First-principles data

formula & symmetry & method & result \\
\hline
tetragonal CuMnS2 & I-42d, tetragonal & r2SCAN & states at the Fermi level 0.45 per eV per atom \\
monoclinic Mn2Ga2Sn & C2/m, monoclinic & r2SCAN & states at Fermi level with spin-orbit coupling 0.34 per eV per atom \\
tetragonal V3Cr2 & I4/mmm, tetragonal & r2SCAN & permittivity at 633 nm (ε1) 7.3; permittivity at 633 nm (ε2) 30 \\
tetragonal Y2FePt4Si3 & P-4m2, tetragonal & r2SCAN & resistivity times mean free path along worst axis 346 ×10⁻¹⁶ Ω m² \\
tetragonal MnTi4N5 & I4/mmm, tetragonal & r2SCAN with spin–orbit coupling & magnetic anisotropy constant 0.29 MJ/m³; magnetic anisotropy energy 0.17 meV per magnetic atom \\
triclinic BaBi2F12 & P-1, triclinic & r2SCAN+rVV10 & field gradient Vzz (Ba) -4.46 ×10²¹ V/m²; field gradient's asymmetry (Ba) 0.70; quadrupole coupling size (Ba) 25.5 MHz; highest NQR line (Ba) 13.7 MHz; field gradient Vzz (Bi) 7.13 ×10²¹ V/m²; field gradient's asymmetry (Bi) 0.80 \\
hexagonal Co3Ni3Pt & P6_3/m, hexagonal & r2SCAN & site moments (Co) 2.07 μB; site moments (Ni) 0.82 μB; site moments (Pt) 0.41 μB \\
C17H18O2 & P21 & r2SCAN+rVV10 & hole mass (along b) 40 m_e; hole mass (at 4° from a) 49 m_e \\